cubic Au in Fm-3m, no. 225, beryllium diffusion via vacancies, substitutional on the Au site, paired with V_Au
functional: r²SCAN
remark: this method missed its lab check on differences between solutes
Q with thermal equilibrium vacancies: 0.45 eV
diffusion activation energy at constant vacancy concentration: 0.02 eV

adsorbed CH3CCH3 → adsorbed CH3CCH2 + adsorbed H on θ-CuAl2(101) with Al/Cu termination
functional: rev-vdW-DF2
remark: not checked against measurements
ΔrE for separately adsorbed species: -0.11 eV

CH3O coadsorbed with acac on Ir(111) (acac preadsorbed at 1.9 nm⁻²), 1.61 nm² cell, acac: acetylacetonate
functional: optB88-vdW//rev-vdW-DF2
remark: the same calculation in rev-vdW-DF2 missed its lab check on clean surfaces; the clean surface's cell may differ in width
coverage-induced change in adsorption energy from the clean surface (positive if weaker): -0.21 eV

hexagonal La2O3, diffusion of interstitial platinum, path: the lowest for long-range travel within one plane, charge 0
functional: GGA-PBEsol
remark: a rival form or path lies close; not checked against measurements
lowest eigenvalue of the saddle-point elastic dipole tensor relative to the orientation-averaged ground state (positive for lattice expansion): -6.4 eV
second-largest eigenvalue of the migration dipole tensor P_sad − ⟨Pgs⟩, ground state averaged over its orientations, positive sign for dilation: -1.6 eV
max. principal value of the migration dipole tensor, transition state minus orientational average of the ground state (> 0 for expansion): 0.5 eV

SiH2Cl2* → SiHCl2* + H* on Si-terminated PtSi(011) (b < a < c) with 17.7 Pt nm⁻² preadsorbed, 1.58 nm² surface supercell
functional: harmonic transition-state theory on r2SCAN+rVV10//rev-vdW-DF2
remark: the same calculation in rev-vdW-DF2 missed its lab check on clean surfaces' barriers; an adsorbed state may be short-lived
log10(k_rev/s⁻¹) at 300 °C, per site at unit coverages: 0.8

fluorinated (-111)-oriented slab of monoclinic HfO2 with 18.3 × 10¹⁴ fluorine atoms per cm², reaction HfBr4* → Hf vacancy + HfBr4(g) at a top Hf atom (originally bonded to 6 F; already out on the surface, 6.3 Å from its lattice site), with surface reconstruction, 1.31 nm² surface cell
functional: r2SCAN+rVV10
remark: not checked against measurements; a state may be metastable; the surface has many rebuilt forms, and lower ones may exist; the surface is metastable, as it has a lower form
energy to desorb the etch product: 2.25 eV

amorphous InGaZnO_x (In/Ga/Zn molar ratio 3/2/1), Ga atom (with a share of the trapped electrons; neighbours O at 1.86, 1.87 and 1.89 Å; nearest metal In at 2.53 Å; 1.68 Å from the defect) at an O vacancy holding one H (charge -1; as H on metal; the missing O was bonded to 2 In and 1 Ga; nearest metals Ga at 1.7 Å, In at 1.8 Å, In at 2.2 Å, Ga at 3.1 Å and Ga at 3.4 Å)
functional: HSE06 on r2SCAN geometries
remark: such values missed their lab check; a learned potential made the glass; it may ionize in a larger cell; metals trap two of the electrons, and in HSE06 such forms are almost never as stable as charge +1
nuclear quadrupole coupling constant C_Q of ⁷¹Ga: -12.1 MHz
quadrupolar asymmetry: 0.21

hexagonal WC in P-6m2, no. 187, WC structure, (11-20) biaxial tension, equal in-plane strains, zero out-of-plane normal stress
functional: r²SCAN
length of the most stretched W–C bond at 10% biaxial strain: 2.449 Å

HfO2/SiO2 on Si0.5Ge0.5(001) strained to Si, Si atom (bonded to 1 O at 1.70 Å, 1 Si at 2.42 Å and 1 Ge at 2.47 Å; 0.0 Å from the defect's centre; at the Si0.5Ge0.5/SiO2 interface at the channel's lower face) at a Si dangling bond (backed by one Ge, one O and one Si) (charge -1; at the Si0.5Ge0.5/SiO2 interface at the channel's lower face) in a stack
functional: r2SCAN ΔSCF on HSE06 geometries
remark: atoms' shifts narrowly missed their lab check; one small model of the interface; the alloy is an ordered stand-in; the frozen core made Si's shifts 12% too large in test molecules
ΔBE(Si 2p) vs. the interior average of defect-free Si0.5Ge0.5: -0.43 eV

gas-phase dissociative electron attachment e⁻ + P(NEt2)2(OH) → P(NEt2)(OH) + NEt2⁻
functional: PBE0-D3(BJ)//ωB97X-D3(BJ)
remark: not checked against measurements
0 K thermochemical threshold energy: 2.27 eV

GaN, boron–cadmium complex (B_Ga–Cd_Ga), charge 0, spin 1/2, about C1 symmetry, nucleus: Ga with 4 N at 1.94 to 2.00 Å, 3.28 Å from the atom with the most spin
functional: r2SCAN on HSE06 geometries
CQ(⁶⁹Ga): 6.85 MHz
N↑ − N↓ in the atom's Voronoi cell: -0.002 electrons

monoclinic ZrO2 in P21/c, no. 14, magnesium–yttrium complex (Mg_Zr–Y_Zr), charge 0, spin 1/2, about C1 symmetry, nucleus: Y with 7 O at 2.17 to 2.40 Å, part of the defect, 3.23 Å from the atom with the most spin
functional: HSE
remark: the isotropic part lacks core polarization
isotropic HFCC of ⁸⁹Y: -1.50 MHz
A_dip(⁸⁹Y) (A∥ = A_iso + 2A_dip): -0.93 MHz

4H-SiC in P63mc, vanadium (V, which isn't a vacancy) on Si's site next to interstitial C, 4H polytype, charge +3, Cs symmetry, local vibrational mode: the 3rd highest of 4, mostly of atoms other than the defect's C, in a phonon gap
functional: HSE06 at r2SCAN's lattice
remark: its lab check passed, but had no case like this
wave number within the harmonic approximation: 686 1/cm

rutile TiO2 in P42/mnm, no. 136, aluminum–fluorine complex (Al_Ti–F_O), q = -1, S = 1/2, approximately C1 symmetry
functional: HSE
spin population summed over all Al atoms: 0.00 electrons
spin population summed over all F atoms: 0.00 electrons
spin population summed over all O atoms: 0.05 electrons
spin population summed over all Ti atoms: 0.95 electrons

Re in P63/mmc, free-standing 0.42 nm thick (10-11) film, 4 atomic layers, both faces Re-terminated and cut 0.35 Å above the next layer, 300 K, current along [1-210]
functional: r²SCAN
remark: not checked against measurements
ballistic-limit G/W: 6.53 G₀/nm
ballistic Landauer conductance per cross-sectional area G/A: 1.20 ×10¹⁵ S/m²
specific ballistic conductance (G/A) divided by its bulk value: 1.08
CRTA conductivity divided by the bulk value at identical τ: 0.778

the aqueous conversion of [Ba(C6H5O7)(H2O)5]⁻ (distorted dodecahedral, singlet, ligand bound by 1 alcohol OH and 2 carboxyl O, protonated at coordinated alcohol O) to [Ba(C6H5O7)(H2O)4]⁻ (capped trigonal prismatic, singlet, ligand bound by 1 alcohol OH and 2 carboxyl O, protonated at coordinated alcohol O), balanced by liquid water; ligand, in any protonation state: citrate
functional: PBE0-D3(BJ)/SMD//B3LYP-D4 with no outer waters
remark: not checked against measurements
standard-state Gibbs free energy change (25 °C): 3.3 kJ/mol

(Ti, C)-codoped AlN in the layered hexagonal structure (buckling fixed at zero, 2.08% cation and 2.08% anion substitution, respectively), no applied stress, one SQS realization with cell contents Al47TiCN47
functional: r2SCAN+rVV10
mean Al charge state from Bader partitioning, positive for electron loss: 2.53 e
mean Ti charge state from Bader partitioning, positive for electron loss: 2.02 e
mean N charge state from Bader partitioning, positive for electron loss: -2.51 e
mean C charge state from Bader partitioning, positive for electron loss: -2.83 e

hydroxylated (0001) surface of α-Al2O3 at a bridging OH coverage of 15.3 nm⁻², loss peak (mostly the umbrella of CH3 bonded to Si) in the infrared difference spectrum (after less before, reacting groups only, field normal to the surface, 20 cm-1 line width) of the step O-SiMe3* + TiCl4 → O-TiCl3* + SiMe3Cl (earlier: SiMe3(NMe2) binds at O-H and loses NMe2 as HNMe2), 1.4 nm² supercell
functional: r2SCAN+rVV10
remark: not checked against measurements; the product may have lower forms
lost infrared intensity, normalised to one cell and quoted for a single line of matching height: 29 km/mol

ZnTe (F-43m) with Cu on 3.12% of the Zn sites (5.6×10²⁰ cm⁻³), periodic array of neutral dopants, at the undoped r2SCAN+rVV10 lattice, no spin-orbit coupling
functional: TASK on r2SCAN geometries
remark: not checked against measurements; the mass is rough, as the band is strongly mixed
doped-to-undoped band velocity ratio at the Fermi surface, corrected for supercell band folding: 0.90

short-circuited SrIrO3(001)/wurtzite GaN(0001)/SrIrO3(001) capacitor with IrO2-terminated electrodes, N = 8 cation layers, cubic (Pm-3m) perovskite SrIrO3 electrodes in-plane strained to the film, one domain
functional: HSE06 band edges on the r2SCAN+rVV10 line-up
remark: this method missed its lab check; an electrode reconstructed; an interface reacted; sensitive to spin; in GaN, electron barriers came out too high and hole barriers too low
EC − EF at the interface that the polarisation points away from: 1.65 eV
electron barrier height for polarization directed toward the interface: 1.48 eV
Schottky barrier for holes ΦBp (P away from the contact): 1.61 eV
hole injection barrier at the electrode to which the polarization points: 1.78 eV

diamond (C), magnesium–vacancy complex (Mg_C–V_C), charge state -2, total spin 1, approximate point group D3d
functional: r2SCAN on HSE06 geometries
spin population summed over all C atoms: 1.95 electrons
spin population summed over all Mg atoms: 0.05 electrons

layered hexagonal AlN alloyed with Mg and Zr (8.33% and 8.33% of the cation sublattice, respectively), flat layers imposed, film constrained in plane to the (0001) net of the wurtzite phase, equibiaxial strain +3%, alloy modeled by one Al40Mg4Zr4N48 SQS
functional: r2SCAN+rVV10
Al effective coordination number: 4.1
mean bond length of aluminum atoms: 1.907 Å
Mg effective coordination number: 4.6
mean bond length of magnesium atoms: 2.050 Å
Zr effective coordination number: 4.6
mean bond length of zirconium atoms: 2.064 Å

Hf2Si2O5N2 (amorphous), reaction Hf-N + H2 → Hf-H + H-N of one molecule with one Hf-N bond, product of attack on Hf (linked to 5 O, 3 N) with N leaving (linked to 1 Si, 3 Hf, at 94°/94°/127° to the bond), for one representative linkage of 2.46 Å
functional: r2SCAN+rVV10
remark: a learned potential made the glass; other bonds change too
interatomic distance from the attacked Hf center to the leaving-group N: 3.71 Å
distance between the attacked Hf and the attacking H of the molecule: 1.88 Å
distance between the attacking H of the molecule and the transferred H: 3.20 Å
N(leaving)–H(transferred) distance: 1.04 Å

Si/Ti-terminated Ti5Si3(0001) with adsorbed CH2CH
functional: rev-vdW-DF2
remark: this method missed its lab check; the program warned about an electronic state; some starts fell apart, so it may be short-lived
formation energy (reference species: CH4(g), H2(g)): 0.68 eV

H2 on the Al-terminated (110) surface of Al3Ta precovered with 21.5 H/nm², 1.4 nm² surface supercell
functional: RPBE//rev-vdW-DF2
remark: the same calculation in rev-vdW-DF2 missed its lab check on clean surfaces; the layer is metastable
adsorption energy E_ads (negative = bound): 0.02 eV
coverage-induced change in adsorption energy from the clean surface (positive if weaker): 0.01 eV

aqueous conversion of [Ce(H2PO4)2(H2O)6]⁺ (square antiprismatic, doublet, ligand bound by 2 phosphoryl O, protonated at phosphoryl O ×4) to [Ce(H2PO4)2(H2O)7]⁺ (tricapped trigonal prismatic, doublet, ligand bound by 2 phosphoryl O, protonated at phosphoryl O ×4), balanced by liquid water; ligand, in any protonation state: phosphate
functional: PBE0-D3(BJ)/SMD//B3LYP-D4 with no outer waters
remark: not checked against measurements
standard-state Gibbs free energy change (25 °C): 9.4 kJ/mol

WSe2 stack of 6 layers with layer stacking AbA BcB CaC AbA CaC AbA, sites lettered from the bottom, stacking written from the bottom layer up, anion sites capitalized
functional: optB86b-vdW
remark: not checked against measurements; sensitive to the choice of valence shells
vdW gap d_vdW between layers 1 and 2 from the bottom (atomic plane to atomic plane): 3.197 Å
vdW gap d_vdW between layers 2 and 3 from the bottom (atomic plane to atomic plane): 3.198 Å
vdW gap d_vdW between layers 3 and 4 from the bottom (atomic plane to atomic plane): 3.198 Å
vdW gap d_vdW between layers 4 and 5 from the bottom (atomic plane to atomic plane): 3.198 Å
vdW gap d_vdW between layers 5 and 6 from the bottom (atomic plane to atomic plane): 3.198 Å

O-vacancy defect near the HfO2(100) (orthorhombic)/SiO2 (amorphous) interface, 4.4 Å into the amorphous SiO2 from interface 1, at a site bonded to 2 Si, Fermi level at the VBM of orthorhombic HfO2, against O2 molecules
functional: r²SCAN
remark: one site in one model; not converged with the cell's size; not checked against measurements
formation energy of the +2 charge state: -0.78 eV

diamond (Fd-3m) with Sb on 3.12% of the C sites (5.5×10²¹ cm⁻³), periodic array of neutral dopants, at the undoped r2SCAN lattice, no spin-orbit coupling
functional: LAK on r2SCAN geometries
remark: not checked against measurements
Fermi level relative to the conduction band minimum in the rigid-band model of the undoped host with the same number of electrons: 0.633 eV
N(EF) of the undoped host with rigid bands filled to the same electron concentration: 1.5e+22 per eV per cm³

the reaction SiBr2Cl* → SiBrCl* + Br* on Si-terminated Mo5Si3(110)
functional: rev-vdW-DF2
remark: not checked against measurements
ΔrE for separately adsorbed species: -1.00 eV

amorphous InGaZnO4 with an amorphous Al2O3 overlayer, Al atom (bonded to 4 O at 1.68 to 1.87 Å; 3.0 Å from the defect's centre; 1.9 Å into the amorphous Al2O3 from the interface) at an O vacancy with added S (charge +6; 0.9 Å into the amorphous InGaZnO4 from the interface) in a stack
functional: HSE06 ΔSCF
remark: atoms' shifts narrowly missed their lab check; one small model of the interface; includes a wider rearrangement of the stack; an unsure alignment; atoms move off their sites; the frozen core made Al's shifts 12% off in test molecules
Al 2p core-level shift with respect to the mean binding energy in the interior of a-Al2O3 without the defect: 1.43 eV

amorphous HfO2 on amorphous Al2O3, O atom (bonded to 3 Al at 1.77 to 1.83 Å; 2.4 Å from the defect's centre; 3.8 Å into the amorphous Al2O3 from the interface) at an O vacancy (charge +2; 3.1 Å into the amorphous Al2O3 from the interface) in a stack
functional: r2SCAN ΔSCF on HSE06 geometries
remark: atoms' shifts narrowly missed their lab check; one small model of the interface; atoms move off their sites; the defect has rebonded away from its first site
O 1s binding energy shift with respect to the same atom without the defect: 1.15 eV